hydroxylated α-cristobalite SiO2(101) (4.9 OH/nm², single silanols), etch step (*NH)SiF2(CH3) + H2O(g) → *NH2 + SiF2(CH3)(OH)(g) (H2O breaking the last Si-N back bond), 1.63 nm² cell / transition-state theory on HSE06-D3(BJ)//r2SCAN+rVV10 with a CCSD(T) cluster correction (remark: r2SCAN+rVV10 missed its lab check on barriers) / base-10 logarithm of the reaction rate in s⁻¹ per unoccupied site, starting from the gaseous reactant at 1 Torr and 25 °C: -10.7 / base-10 logarithm of the reaction rate in s⁻¹ per unoccupied site, starting from the gaseous reactant at 1 Torr and 250 °C: -5.2 / base-10 logarithm of the reaction rate in s⁻¹ per unoccupied site, starting from the gaseous reactant at 1 Torr and 600 °C: -2.2 / log base 10 of the per-second reaction rate constant of the adsorbed species at 25 °C: -9.4 / log base 10 of the per-second reaction rate constant of the adsorbed species at 250 °C: 0.1 / log base 10 of the per-second reaction rate constant of the adsorbed species at 600 °C: 5.2